Relaxed structures from a DFT study of these cases:
- C on O's site with added H near the interface of amorphous HfO2 on amorphous InGaZnO4
- C on O's site near the interface of amorphous HfO2 on amorphous InGaZnO4

They can include metastable forms and reference structures, such as a clean host or a free molecule. Learned potentials proposed many of the starting structures, and made any amorphous part.

A periodic cell (CGa20HHf40In20O159Zn20, charge +2, net moment 1 μB), relaxed in r2SCAN:
261
Lattice="11 0 0 0 11 0 0 0 26.3517" pbc="T T T"
O 7.87 1.059 0.056
O 6.039 8.406 0.129
In 1.708 9.337 0.244
O 4.355 5.713 0.42
O 5.18 0.086 0.456
Ga 0.857 4.345 0.713
O 3.426 8.286 0.657
O 10.362 5.6 0.842
In 9.521 2.162 0.897
Zn 5.228 2.022 0.996
O 0.199 7.961 1.139
O 7.626 9.802 1.547
Zn 6.945 7.486 1.612
O 7.157 5.428 1.702
In 4.856 9.577 1.832
In 1.882 1.065 1.894
In 9.681 9.519 1.893
O 0.73 10.304 1.871
O 0.736 2.846 1.969
O 1.822 5.367 2.01
Zn 7.261 0.595 2.138
O 3.653 2.19 2.21
Ga 8.992 5.524 2.196
In 3.629 6.605 2.175
O 8.747 7.449 2.338
O 6.608 2.416 2.35
Ga 0.661 6.799 2.516
O 9.231 3.689 2.599
O 9.231 0.912 2.708
O 5.322 7.746 2.809
O 3.215 10.5 2.792
Zn 2.966 3.811 2.927
Zn 6.197 4.189 2.937
O 2.017 7.84 3.152
O 4.527 4.915 3.509
O 5.842 10.852 3.476
O 10.451 5.942 3.644
Ga 1.679 9.649 3.563
Zn 4.244 0.984 3.72
Zn 8.208 2.469 3.836
In 0.097 3.853 3.769
O 10.276 9.261 3.96
O 1.216 0.629 4.105
In 10.196 0.337 4.617
O 1.981 3.969 4.621
O 7.629 5.93 4.604
In 9.071 7.57 4.57
In 5.747 7.057 4.75
Ga 6.775 10.305 4.942
O 6.819 3.212 5.026
O 7.208 8.568 5.044
O 3.651 6.755 5.077
O 10.124 2.671 5.167
O 8.182 0.54 5.3
O 3.787 1.761 5.442
O 2.194 9.509 5.391
In 3.63 4.724 5.627
Ga 7.264 4.729 5.963
In 2.051 0.587 6.084
Zn 5.527 2.078 6.075
Ga 2.984 8.044 6.144
O 5.598 5.454 6.407
O 5.965 0.015 6.476
O 9.833 7.526 6.56
O 10.956 10.719 6.552
O 4.716 8.436 6.833
Zn 0.295 8.816 6.845
Ga 10.649 3.11 6.883
Ga 7.879 0.929 7.101
O 8.361 4.837 7.447
O 1.74 7.537 7.378
O 1.032 1.952 7.466
O 0.067 4.811 7.457
Ga 4.799 10.096 7.591
O 6.667 2.246 7.666
O 3.197 4.42 7.726
Ga 9.712 6.109 7.684
Zn 5.531 6.907 7.749
O 9.313 2.142 7.793
O 3.079 10.724 7.816
Zn 1.713 5.743 8.096
O 8.487 10.645 8.281
In 10.489 0.483 8.531
Zn 2.338 2.798 8.528
O 7.197 7.216 8.695
In 7.99 3.389 9.028
O 0.54 9.621 8.962
Zn 5.784 1.319 9.213
O 4.222 2.439 9.169
O 5.668 10.372 9.221
Ga 4.511 4.378 9.313
O 4.555 6.272 9.297
In 7.563 9.117 9.283
Ga 2.348 9.945 9.368
O 10.163 6.74 9.466
O 3.68 8.751 9.846
O 6.333 4.367 10.008
O 1.924 5.809 10.04
Ga 10.819 8.403 10.185
O 7.269 1.822 10.356
O 1.588 2.808 10.396
Ga 3.15 7.099 10.54
O 10.174 1.006 10.563
O 9.301 3.899 10.575
In 6.364 6.46 10.577
O 2.459 0.17 10.705
O 9.186 9.137 10.755
Ga 9.757 5.627 10.911
Ga 4.903 9.637 11.043
In 3.432 2.009 11.148
O 3.777 4.215 11.073
O 1.369 8.14 11.136
O 6.476 8.589 11.111
Ga 1.792 4.412 11.264
In 8.387 0.435 11.446
Zn 0.778 0.582 11.555
O 8.228 6.315 11.706
Zn 6.552 3.017 11.822
O 5.7 0.193 11.859
O 4.464 6.629 11.912
O 0.17 4.996 12.081
C 5.116 1.3 12.305
In 9.93 3.085 12.464
O 4.003 9.203 12.622
In 8.425 8.399 12.673
O 0.3 10.084 12.697
Ga 4.15 4.979 12.792
O 8.136 2.051 12.966
Ga 1.082 8.452 12.975
O 0.495 1.845 13.128
O 5.911 4.313 13.146
O 2.571 3.778 13.154
O 10.354 7.549 13.333
O 8.233 10.45 13.26
H 5.261 1.505 13.37
Zn 5.257 7.912 13.359
O 1.917 6.795 13.502
Zn 7.545 5.633 13.579
O 7.01 7.494 13.838
O 9.43 4.605 13.919
Hf 0.113 5.87 14.098
Zn 3.498 10.02 14.236
Zn 10.521 10.796 14.19
Hf 2.106 2.166 14.405
O 4.266 5.769 14.595
Hf 7.734 0.983 14.784
O 1.806 8.93 14.833
O 3.487 0.738 14.942
O 6.114 2.384 15.29
Hf 2.903 7.155 15.294
O 4.507 8.537 15.298
Hf 5.409 4.294 15.423
O 7.188 5.195 15.536
O 9.273 0.053 15.61
O 0.893 0.322 15.601
O 8.956 2.481 15.674
O 0.871 2.867 15.724
O 3.535 3.151 15.778
O 1.576 5.62 15.769
O 6.171 10.878 15.77
O 10.108 6.12 15.86
Hf 8.98 4.451 16.115
Hf 4.821 1.401 16.469
Hf 10.497 1.472 16.731
Hf 5.861 9.042 16.759
Hf 1.101 9.671 16.793
O 7.483 7.98 16.938
O 2.245 7.79 17.157
O 10.663 8.222 17.181
Hf 1.993 3.506 17.349
O 5.416 4.413 17.405
Hf 0.497 6.371 17.415
O 10.788 4.195 17.458
O 4.99 7.421 17.788
O 8.214 4.698 17.935
O 10.584 10.672 17.869
O 2.505 10.342 18.008
O 5.973 1.532 18.072
O 3.54 2.32 18.171
Hf 6.657 6.13 18.179
Hf 8.954 8.726 18.205
O 1.091 1.956 18.271
O 9.334 1.968 18.333
O 2.045 5.217 18.491
O 5.145 9.932 18.456
O 7.933 10.398 18.573
Hf 3.498 8.509 18.956
Hf 5.25 3.261 19.191
O 10.529 6.07 19.248
Hf 9.807 3.801 19.257
O 8.043 7.205 19.258
Hf 9.621 0.427 19.64
Hf 2.58 0.852 19.566
O 1.602 7.839 19.666
Hf 6.313 0.259 19.769
O 5.784 5.364 19.754
O 9.937 8.945 19.984
O 6.84 2.555 20.219
O 4.547 1.285 20.305
Hf 1.345 5.812 20.36
O 0.527 0.198 20.495
O 8.602 4.773 20.495
O 2.967 9.975 20.48
O 0.449 4.023 20.608
O 4.218 7.629 20.604
O 9.705 2.221 20.762
O 4.13 3.842 20.77
O 8.077 0.192 20.945
Hf 9.214 6.666 20.923
Hf 0.732 9.172 21.043
O 2.264 1.998 21.262
O 5.966 9.915 21.421
Hf 4.642 5.746 21.598
O 0.126 7.001 21.713
Hf 0.395 2.252 21.848
Hf 7.55 3.583 21.794
O 7.923 7.83 21.897
O 2.515 5.953 21.958
Hf 4.151 9.232 22.213
Hf 4.104 2.343 22.296
O 6.477 5.221 22.295
Hf 7.874 9.786 22.415
O 2.061 8.708 22.545
O 10.081 9.576 22.543
O 4.004 0.229 22.797
O 8.908 5.57 22.828
O 6.13 2.445 22.878
O 5.051 7.4 23.051
O 4.111 4.3 23.19
O 8.696 2.875 23.304
O 0.597 0.821 23.416
Hf 1.515 6.984 23.445
O 0.396 3.413 23.486
Hf 7.229 6.725 23.57
O 8.498 0.088 24.019
O 7.198 8.766 24.122
O 3.232 2.12 24.255
Hf 9.667 4.422 24.371
Hf 10.385 10.427 24.376
O 3.942 9.274 24.471
O 6.101 0.314 24.555
Hf 7.269 2.015 24.603
O 0.074 6.035 24.56
O 2.935 6.362 24.683
Hf 4.106 0.244 24.843
O 5.866 5.859 24.883
O 0.612 8.634 24.877
Hf 1.183 2.07 24.976
Hf 3.973 4.361 25.161
O 8.491 6.361 25.226
Hf 4.564 7.446 25.308
O 8.201 3.632 25.634
O 5.535 3.07 25.718
Hf 7.256 10.038 25.8
O 10.788 0.802 25.902
O 10.727 3.334 25.908
Hf 10.154 7.28 25.857
O 9.288 9.243 25.905
O 2.236 3.7 25.99
O 2.372 0.399 26.101
Zn 6.791 4.828 26.263

A periodic cell (CGa20HHf40In20O159Zn20, charge +2, net moment 1 μB), relaxed in r2SCAN:
261
Lattice="11 0 0 0 11 0 0 0 26.3517" pbc="T T T"
O 7.842 1.054 0.065
O 6.013 8.403 0.139
In 1.681 9.334 0.253
O 4.329 5.71 0.43
O 5.154 0.082 0.465
Ga 0.831 4.341 0.723
O 3.399 8.282 0.667
In 9.492 2.16 0.905
O 10.336 5.597 0.853
Zn 5.202 2.018 1.005
O 0.173 7.957 1.149
Zn 6.919 7.483 1.622
O 7.599 9.799 1.557
O 7.131 5.425 1.712
In 4.829 9.574 1.842
In 1.856 1.062 1.905
In 9.655 9.517 1.902
O 0.704 10.301 1.881
O 0.712 2.844 1.979
O 1.797 5.364 2.02
Zn 7.234 0.591 2.149
O 3.627 2.186 2.22
Ga 8.965 5.521 2.207
In 3.603 6.602 2.184
O 8.721 7.446 2.348
O 6.582 2.413 2.359
Ga 0.634 6.795 2.525
O 9.206 3.686 2.608
O 9.205 0.91 2.717
O 5.296 7.743 2.818
O 3.189 10.496 2.803
Zn 2.939 3.807 2.937
Zn 6.17 4.186 2.946
O 1.99 7.837 3.163
O 4.501 4.912 3.519
O 5.815 10.849 3.488
Ga 1.652 9.645 3.574
Zn 4.217 0.98 3.731
O 10.425 5.939 3.654
Zn 8.181 2.467 3.844
In 0.071 3.85 3.778
O 10.25 9.259 3.97
O 1.19 0.625 4.115
In 10.169 0.334 4.626
O 1.956 3.966 4.631
O 7.604 5.928 4.613
In 9.046 7.568 4.579
In 5.722 7.054 4.759
O 6.793 3.209 5.035
Ga 6.748 10.302 4.954
O 3.627 6.755 5.088
O 7.182 8.565 5.055
O 10.098 2.669 5.177
O 8.155 0.538 5.31
O 2.165 9.505 5.403
O 3.762 1.756 5.454
In 3.604 4.724 5.636
Ga 7.238 4.726 5.972
In 2.025 0.583 6.095
Zn 5.502 2.075 6.085
Ga 2.959 8.043 6.157
O 5.573 5.452 6.416
O 5.94 0.012 6.489
O 9.809 7.524 6.569
O 10.929 10.718 6.563
O 4.69 8.435 6.846
Ga 10.623 3.107 6.893
Zn 0.27 8.815 6.854
Ga 7.855 0.926 7.111
O 1.715 7.534 7.39
O 1.006 1.949 7.475
O 0.043 4.807 7.467
O 8.335 4.835 7.456
Ga 4.773 10.095 7.605
O 6.643 2.244 7.675
O 3.172 4.421 7.735
Ga 9.688 6.106 7.691
O 9.289 2.139 7.803
Zn 5.506 6.905 7.758
O 3.052 10.72 7.829
Zn 1.687 5.742 8.109
O 8.462 10.643 8.292
In 10.465 0.481 8.543
Zn 2.311 2.8 8.534
O 7.17 7.215 8.706
In 7.965 3.386 9.037
O 0.514 9.617 8.97
Zn 5.759 1.319 9.222
O 4.197 2.438 9.173
O 5.642 10.373 9.237
Ga 4.486 4.376 9.322
O 4.53 6.27 9.307
In 7.537 9.117 9.293
Ga 2.321 9.94 9.381
O 10.138 6.736 9.474
O 3.657 8.75 9.859
O 6.309 4.364 10.017
O 1.901 5.807 10.053
Ga 10.793 8.399 10.193
O 7.243 1.818 10.367
O 1.565 2.81 10.401
O 10.15 1.001 10.576
O 9.275 3.896 10.584
In 6.339 6.458 10.587
Ga 3.127 7.096 10.55
O 2.428 0.166 10.718
O 9.161 9.134 10.764
Ga 9.732 5.623 10.919
In 3.405 2.003 11.149
O 3.755 4.21 11.082
O 1.343 8.142 11.145
O 6.454 8.589 11.123
Ga 4.879 9.635 11.059
Ga 1.768 4.409 11.278
In 8.361 0.432 11.458
Zn 0.75 0.577 11.576
O 8.203 6.31 11.714
Zn 6.525 3.014 11.83
O 5.676 0.188 11.887
O 4.442 6.627 11.921
O 0.142 4.995 12.09
C 5.087 1.3 12.315
In 9.902 3.082 12.473
O 3.975 9.198 12.635
In 8.396 8.391 12.677
O 0.28 10.084 12.723
Ga 4.126 4.976 12.801
O 8.107 2.046 12.977
Ga 1.059 8.448 12.985
O 0.48 1.86 13.125
O 2.545 3.786 13.164
O 5.886 4.309 13.156
O 10.328 7.548 13.344
O 8.231 10.444 13.275
H 5.229 1.518 13.378
Zn 5.228 7.906 13.376
O 1.892 6.791 13.511
Zn 7.519 5.628 13.59
O 6.983 7.489 13.846
O 9.403 4.601 13.928
Hf 0.086 5.867 14.106
Zn 3.468 10.016 14.248
Zn 10.45 10.74 14.214
Hf 2.076 2.168 14.406
O 4.243 5.769 14.603
Hf 7.701 0.984 14.799
O 1.781 8.922 14.847
O 3.449 0.736 14.953
O 6.085 2.381 15.301
Hf 2.876 7.15 15.306
O 4.48 8.533 15.31
Hf 5.382 4.292 15.434
O 7.162 5.19 15.547
O 9.222 0.039 15.641
O 0.842 0.302 15.607
O 8.93 2.474 15.681
O 0.842 2.854 15.734
O 3.508 3.15 15.787
O 1.548 5.614 15.777
O 6.134 10.876 15.777
O 10.081 6.115 15.869
Hf 8.955 4.446 16.125
Hf 4.786 1.399 16.479
Hf 10.467 1.461 16.741
Hf 5.833 9.04 16.77
Hf 1.073 9.664 16.805
O 7.457 7.981 16.947
O 2.219 7.782 17.169
O 10.636 8.216 17.189
Hf 1.964 3.499 17.358
O 5.388 4.41 17.416
Hf 0.47 6.365 17.424
O 10.761 4.189 17.466
O 4.964 7.417 17.797
O 8.187 4.693 17.944
O 10.555 10.662 17.887
O 2.48 10.339 18.016
O 5.941 1.527 18.08
O 3.51 2.317 18.18
Hf 6.63 6.126 18.189
Hf 8.928 8.725 18.214
O 1.062 1.947 18.278
O 9.305 1.964 18.344
O 2.018 5.21 18.5
O 5.119 9.926 18.469
O 7.906 10.396 18.587
Hf 3.471 8.504 18.966
Hf 5.222 3.257 19.201
Hf 9.779 3.799 19.266
O 10.503 6.064 19.257
O 8.016 7.202 19.264
Hf 2.551 0.847 19.576
Hf 9.59 0.426 19.652
O 1.575 7.834 19.676
Hf 6.285 0.255 19.78
O 5.757 5.36 19.764
O 9.908 8.929 19.997
O 6.812 2.551 20.227
O 4.518 1.282 20.314
Hf 1.319 5.807 20.37
O 0.496 0.193 20.507
O 8.575 4.771 20.504
O 2.938 9.971 20.489
O 0.423 4.017 20.616
O 4.191 7.625 20.614
O 9.675 2.221 20.774
O 4.102 3.838 20.78
Hf 9.188 6.667 20.931
O 8.049 0.19 20.959
Hf 0.704 9.166 21.053
O 2.236 1.994 21.271
O 5.938 9.911 21.432
Hf 4.615 5.742 21.608
O 0.1 6.995 21.723
Hf 7.523 3.578 21.802
Hf 0.367 2.248 21.858
O 7.894 7.826 21.906
O 2.489 5.948 21.968
Hf 4.123 9.227 22.223
Hf 4.077 2.339 22.306
O 6.451 5.215 22.305
Hf 7.846 9.782 22.426
O 2.033 8.703 22.555
O 10.053 9.571 22.554
O 3.976 0.225 22.806
O 8.882 5.568 22.839
O 6.102 2.44 22.886
O 5.024 7.396 23.061
O 4.084 4.296 23.2
O 8.667 2.873 23.315
O 0.569 0.817 23.426
O 0.369 3.409 23.496
Hf 1.488 6.979 23.455
Hf 7.203 6.72 23.579
O 8.47 0.084 24.03
O 7.171 8.761 24.132
O 3.205 2.116 24.264
Hf 9.64 4.419 24.381
Hf 10.358 10.423 24.386
O 3.915 9.27 24.481
O 6.074 0.309 24.563
Hf 7.24 2.012 24.613
O 0.048 6.031 24.571
O 2.909 6.357 24.693
Hf 4.078 0.24 24.852
O 5.84 5.855 24.892
O 0.585 8.63 24.887
Hf 1.156 2.066 24.986
Hf 3.947 4.357 25.171
O 8.465 6.355 25.237
Hf 4.538 7.442 25.318
O 8.176 3.627 25.647
O 5.508 3.065 25.727
Hf 7.228 10.034 25.811
O 10.76 0.799 25.912
O 10.701 3.331 25.918
Hf 10.127 7.277 25.868
O 9.261 9.24 25.915
O 2.211 3.696 26
O 2.345 0.396 26.111
Zn 6.767 4.826 26.272

A periodic cell (CGa20HHf40In20O159Zn20, charge +2, net moment 1 μB), relaxed in r2SCAN:
261
Lattice="11 0 0 0 11 0 0 0 26.3517" pbc="T T T"
O 7.846 1.043 0.068
O 6.04 8.386 0.119
In 1.719 9.314 0.245
O 5.173 0.073 0.45
O 4.369 5.693 0.446
Ga 0.856 4.346 0.723
O 3.432 8.263 0.675
In 9.502 2.175 0.903
O 10.349 5.584 0.88
Zn 5.234 2.011 1.001
O 0.216 7.956 1.133
O 7.608 9.778 1.55
Zn 6.984 7.52 1.614
O 7.176 5.442 1.709
In 4.838 9.57 1.831
In 1.879 1.05 1.906
In 9.69 9.579 1.869
O 0.745 10.299 1.852
O 0.757 2.854 1.989
O 1.836 5.376 1.988
Zn 7.266 0.597 2.09
O 3.657 2.159 2.188
In 3.641 6.599 2.219
Ga 8.991 5.516 2.253
O 8.798 7.468 2.297
O 6.619 2.421 2.365
Ga 0.664 6.784 2.497
O 9.259 0.85 2.641
O 9.22 3.664 2.656
O 5.359 7.753 2.79
O 3.204 10.461 2.828
Zn 2.937 3.777 2.886
Zn 6.188 4.208 2.889
O 2.001 7.834 3.152
O 5.842 10.863 3.412
O 4.509 4.874 3.462
O 10.463 5.939 3.646
Ga 1.625 9.627 3.576
Zn 4.237 0.958 3.709
In 0.108 3.854 3.791
Zn 8.147 2.46 3.862
O 10.349 9.302 3.931
O 1.235 0.635 4.091
O 7.694 5.989 4.527
In 9.14 7.617 4.517
In 10.205 0.39 4.587
O 1.999 4.004 4.588
In 5.815 7.183 4.747
Ga 6.847 10.384 4.845
O 3.702 6.818 4.955
O 7.307 8.658 4.994
O 6.79 3.268 5.061
O 8.185 0.682 5.227
O 10.201 2.641 5.193
O 3.762 1.757 5.394
O 2.093 9.453 5.438
In 3.68 4.793 5.527
Ga 7.295 4.819 5.893
In 2.048 0.642 6.071
Zn 5.45 2.17 6.082
Ga 3.029 8.023 6.113
O 6.003 0.102 6.343
O 5.673 5.614 6.325
O 9.945 7.537 6.471
O 10.989 10.749 6.488
O 4.78 8.486 6.718
Zn 0.421 8.813 6.735
Ga 10.647 3.072 6.927
Ga 7.754 0.98 7.078
O 0.104 4.78 7.412
O 8.37 4.901 7.399
O 1.854 7.466 7.404
Ga 4.907 10.151 7.478
O 1.01 1.935 7.599
O 3.32 4.482 7.552
Ga 9.792 6.11 7.566
O 6.485 2.243 7.738
Zn 5.619 6.995 7.704
O 3.181 10.774 7.706
O 9.211 2.174 7.759
Zn 1.782 5.624 8.017
O 8.483 10.607 8.078
In 10.422 0.407 8.409
O 7.25 7.289 8.692
In 7.846 3.46 8.929
O 0.631 9.568 8.858
Zn 2.068 2.311 9.109
O 5.779 10.4 9.062
Ga 4.267 4.54 9.204
O 4.579 6.444 9.241
Ga 2.415 10.018 9.224
O 10.299 6.689 9.312
In 7.616 9.202 9.275
Zn 5.554 1.401 9.426
O 3.96 2.695 9.54
O 6.151 4.464 9.989
O 2.436 5.425 10.013
O 3.675 8.91 9.957
Ga 10.959 8.32 10.056
O 2.212 0.483 10.291
O 7.225 1.948 10.326
O 10.119 0.933 10.391
In 6.382 6.578 10.525
Ga 3.209 7.147 10.475
O 9.126 3.952 10.559
O 9.352 9.05 10.641
Ga 9.699 5.682 10.745
O 1.356 2.776 10.925
Ga 4.946 9.86 11.045
O 1.452 7.858 11.065
O 6.537 8.805 11.118
O 5.063 0.688 11.27
Zn 0.649 0.489 11.444
In 8.364 0.614 11.384
In 3.397 1.889 11.519
Ga 1.746 4.469 11.503
O 8.24 6.412 11.583
Zn 6.809 3.288 11.724
O 0.089 5.247 11.885
O 4.593 6.752 11.864
O 3.47 3.987 12.089
In 9.997 3.21 12.391
In 8.636 8.416 12.559
O 0.591 9.978 12.644
O 4.212 9.421 12.728
O 8.097 2.154 12.902
Ga 4.475 5.232 12.881
Ga 1.181 8.275 12.949
O 10.906 1.475 13.139
O 6.184 4.481 13.111
O 8.354 10.502 13.115
O 10.481 7.503 13.342
Zn 5.518 8.176 13.338
H 4.633 0.935 13.547
O 2.085 6.652 13.505
O 1.163 3.844 13.609
Zn 7.794 5.754 13.553
C 3.615 1.28 13.763
O 7.225 7.59 13.778
O 9.461 4.617 13.91
Zn 10.439 10.597 13.995
Hf 0.276 5.698 14.105
Hf 1.48 2.013 14.299
Zn 3.438 10.033 14.347
Hf 7.786 1.004 14.692
O 4.247 5.426 14.72
O 1.904 8.778 14.838
O 3.538 2.101 14.857
O 6.151 2.317 15.197
O 4.707 8.148 15.201
Hf 5.747 4.263 15.404
Hf 3.01 7.035 15.356
O 0.922 0.233 15.495
O 7.379 5.278 15.506
O 9.299 10.96 15.511
O 8.928 2.446 15.697
O 6.441 10.822 15.725
O 1.69 5.527 15.919
O 10.254 6.079 15.859
O 0.829 2.655 16.024
Hf 9.117 4.445 16.165
O 3.873 10.525 16.166
Hf 4.912 1.201 16.455
Hf 10.364 1.269 16.68
Hf 5.703 9.084 16.715
Hf 1.222 9.628 16.797
O 7.393 8.075 16.993
O 2.302 7.792 17.188
O 10.708 8.249 17.195
O 5.629 4.491 17.348
O 3.745 2.708 17.482
Hf 0.552 6.404 17.482
Hf 1.886 3.511 17.556
O 10.827 4.265 17.559
O 4.936 7.419 17.833
O 8.274 4.74 17.927
O 10.598 10.655 17.878
O 5.952 1.495 18.083
Hf 6.651 6.212 18.186
Hf 8.944 8.771 18.184
O 9.469 1.982 18.343
O 2.307 10.25 18.312
O 2.065 5.249 18.619
O 5.157 9.875 18.583
O 7.969 10.47 18.614
O 1.352 2.041 18.693
Hf 3.492 8.485 19.034
Hf 5.235 3.304 19.103
Hf 9.784 3.839 19.302
O 10.519 6.087 19.303
O 8.07 7.241 19.255
Hf 9.605 0.421 19.701
O 5.759 5.366 19.73
O 1.582 7.795 19.72
Hf 6.272 0.227 19.785
Hf 2.469 0.713 19.833
O 9.922 8.994 19.989
O 4.416 1.306 20.182
O 6.769 2.559 20.191
Hf 1.321 5.813 20.446
O 8.54 4.795 20.506
O 0.475 0.177 20.636
O 4.106 3.827 20.723
O 0.384 4.04 20.691
O 4.213 7.592 20.671
O 2.928 9.876 20.656
O 9.62 2.246 20.797
Hf 9.189 6.672 20.943
O 8.046 0.202 20.985
Hf 0.696 9.111 21.117
O 2.216 1.992 21.454
O 5.934 9.922 21.463
Hf 4.633 5.716 21.602
Hf 7.533 3.537 21.782
O 0.094 7.021 21.77
Hf 0.32 2.28 21.918
O 7.875 7.824 21.894
O 2.502 5.934 22.025
Hf 4.084 2.362 22.317
O 6.471 5.192 22.288
Hf 4.142 9.197 22.294
Hf 7.853 9.779 22.441
O 2.031 8.675 22.639
O 10.046 9.545 22.586
O 4.002 0.232 22.812
O 6.125 2.418 22.869
O 8.905 5.585 22.851
O 5.055 7.371 23.096
O 4.112 4.282 23.192
O 8.679 2.882 23.325
O 0.548 0.832 23.463
O 0.378 3.434 23.536
Hf 1.497 6.957 23.515
Hf 7.211 6.704 23.576
O 8.487 0.088 24.04
O 7.208 8.745 24.137
O 3.24 2.129 24.285
Hf 9.643 4.427 24.406
Hf 10.366 10.418 24.411
O 6.097 0.296 24.549
O 3.942 9.264 24.506
Hf 7.256 2 24.616
O 0.048 6.024 24.622
O 2.929 6.332 24.727
Hf 4.101 0.249 24.854
O 5.855 5.815 24.888
O 0.581 8.617 24.908
Hf 1.176 2.057 25.016
Hf 3.979 4.34 25.181
O 8.46 6.322 25.257
Hf 4.565 7.414 25.341
O 5.541 3.04 25.716
O 8.206 3.597 25.68
Hf 7.234 10.022 25.807
O 10.77 0.796 25.94
O 10.724 3.33 25.933
Hf 10.118 7.273 25.906
O 9.269 9.243 25.929
O 2.238 3.691 26.009
O 2.361 0.39 26.098
Zn 6.827 4.85 26.269
